With HSE06 hybrid DFT, we obtain for an O vacancy holding one H (charge 0; as H on metal; the missing O was bonded to 3 Ga; nearest metals Ga at 1.9 Å, Ga at 1.9 Å, Ga at 2.5 Å, Ga at 3.3 Å and Ga at 3.3 Å) in amorphous indium gallium zinc oxide with an atomic ratio of In:Ga:Zn = 1:3:2 (remark: not checked against measurements; a learned potential made the glass) an E(q) − [E(q+1) + E(q−1)]/2 (positive means charge state q is never stable) of 0.73 eV.
With r²SCAN+rVV10 with PBEsol's Born charges and ε∞, we obtain for perovskite KNbO3 ((001) film at -1% biaxial strain, space group Cm, pseudocubic axes a ≤ b, single domain at 0 K and fixed strain) (remark: this method missed its lab check; functionals give different space groups; the cell is polar, so this may be a frozen ferroelectric's response) an out-of-plane dielectric constant between fields of ±1 MV/cm of 20.8, a change in out-of-plane polarization from 0 to 1 MV/cm, for the stiffer sign of the field of 1.69 μC/cm2 and an electrostatic energy density stored at 1 MV/cm in the dielectrically stiffer direction along the film normal of 0.82 J/cm³.
Calculations on the reaction Ru(tmm)(CO)3 → Ru(tmm)(CO)2* + CO (Ru(tmm)(CO)3 = tricarbonyl(trimethylenemethane)ruthenium) at a full inhibitor layer of acetylacetone (enol) (bound by Hacac + NH2* → C5H7O2* + NH3; 3.4 per nm²), less one molecule per cell, on amorphous Si3N4 film surface with NH2 and NH site densities of 4.3 and 4.3 nm⁻², respectively (1.16 nm² surface unit cell, gas-phase pressure of 10 Pa) with transition-state theory on r²SCAN+rVV10 (remark: not checked against measurements; from a constrained structure, not a true saddle; its edge-sharing tetrahedra may be unusually reactive; one patch of a glass that a learned potential made; the slab has a lower form; with estimated vibrations) yield a base-10 logarithm of the per-site net rate in s⁻¹ at 150 °C, assuming no competing reactions of -15.7, a base-10 logarithm of the per-site net rate in s⁻¹ at 250 °C, assuming no competing reactions of -12.7 and a base-10 logarithm of the per-site net rate in s⁻¹ at 350 °C, assuming no competing reactions of -10.7.
Calculations on the reaction O-H* + Mo(NtBu)2(NMe2)2 → O-Mo(NtBu)2(NMe2)* + HNMe2 (Mo(NtBu)2(NMe2)2 = bis(tert-butylimido)bis(dimethylamido)molybdenum) at a full inhibitor layer of aniline (bound by aniline + OH* → C6H6N* + H2O; 4.5 per nm²), less one molecule per cell, on amorphous Al2O3 surface with an OH density of 7.2 nm⁻² (1.11 nm² surface unit cell) with rev-vdW-DF2//r²SCAN+rVV10 (remark: not checked against measurements; from a constrained structure, not a true saddle; one patch of a glass that a learned potential made; the slab has a lower form) yield a transition-state level, with the zero of energy at the separated reactants of 5.56 eV and an inhibitor-induced shift in transition-state energy (inhibited minus uninhibited surface, each at its best site) of 6.45 eV.